{"compound": "orthorhombic AgBeAlTe3", "space_group": "C2221, No. 20", "system": "carriers: holes", "method": "HSE06 with spin-orbit coupling where it matters, at 300 K", "density-of-states mass of the holes in HSE06 [mₑ]": 0.40}